Computed values

- ordered Ga0.25Al0.75As (P-43m): PET-MAD-S 1.6 (machine-learned potential) mean phonon thermal conductivity κ_ph at a temperature of 300 K 44.07 W/(m K), orientation-averaged phonon thermal conductivity at 300 K for isotopically pure material 44.73 W/(m K)
- CsNaS (P4/nmm), at 1 GPa: PET-MAD-S 1.6 (machine-learned potential) mean phonon thermal conductivity κ_ph at a temperature of 300 K 2.038 W/(m K), lattice thermal conductivity perpendicular to the c axis at 300 K 2.191 W/(m K), phonon thermal conductivity along the c-axis at 300 K 1.733 W/(m K), orientation-averaged phonon thermal conductivity at 300 K for isotopically pure material 2.040 W/(m K)